trigonal In₄N₂PSb (space group P3m1), using the In₄N₂PAs cell parameters by PET-OMat-S (machine-learned potential) (remark: without LO-TO splitting) → top optical phonon 495 cm⁻¹
monoclinic Al₂SSe₂ (space group Cc) by DFT-PBEsol → elastic Debye temperature 289.1 K